[TASK] Al₃GaBP₅ (Cm), +2% uniaxial strain along [001], other dimensions held: computed min. direct gap = 1.833 eV
[GGA-PBEsol] CsSe₃ (P1̄), on the lattice of CsS3: computed min. direct gap = 0.555 eV
[PBE0] HgGaBr4 (P-1): computed min. direct gap = 4.261 eV
[r²SCAN] ordered Mg₀.₅Cd₀.₂₅Zn₀.₂₅Se (I4̄2m): computed min. direct gap = 2.239 eV